unsupported 6-cation-layer HfO2 (100) slab cleaved from the tetragonal P42/nmc phase, indexed on a 3.6 × 3.6 × 5.2 Å cell, bare by r²SCAN+rVV10 (remark: not checked against measurements; the film left that phase as it relaxed, and what it became depends on the search) -> average bond length of 3-fold coordinated surface O 2.14 angstrom, average net atomic charge (Bader) of surface oxygen with 3 cation neighbors -1.31 e
a free-standing (011) film of 6 cation layers cut from polar orthorhombic (Pca21) ZrO2, polar axis c, with 3 H2O taken up on each face and 1 × (H⁺ taken off on the positive face and H⁺ added on the negative face) per 38 Å² cell by r²SCAN+rVV10 (remark: not checked against measurements) -> average bond length of 3-fold coordinated O at the negative polar surface 2.11 angstrom, mean Bader charge on O atoms coordinated to 3 cations on the negatively poled surface -1.31 e, mean metal–OH distance for OH bonded to 1 metal atom at the negative polar face 2.13 angstrom, average net Bader charge of 1-fold cation-coordinated OH at the negative polar surface -0.68 e, avg. OH–cation bond length (CN 2, negative polar face) 2.24 angstrom, average Bader charge of OH coordinated to 2 cations on the negatively polarized surface -0.72 e
unsupported 5-cation-layer Hf0.5Zr0.5O2 (101) slab cleaved from the tetragonal P42/nmc phase, indexed on a 3.6 × 3.6 × 5.2 Å cell, Hf and Zr in alternate planes, with 1 H2O taken up on each face per 45 Å² cell by r²SCAN+rVV10 (remark: not checked against measurements; sensitive to the arrangement of H) -> average M–O_3c bond length at the lower-vacuum-level surface 2.16 angstrom, mean Bader charge on O atoms coordinated by 3 cations on the lower-vacuum-level face -1.33 e, average M–O_4c bond length at the lower-vacuum-level surface 2.19 angstrom, mean Bader charge on O atoms coordinated by 4 cations on the lower-vacuum-level face -1.34 e, average bond length of OH bonded to 1 cation on the surface with the lower vacuum level 2.01 angstrom, average OH Bader charge on the termination with the lower vacuum level (species bound to 1 cation) -0.65 e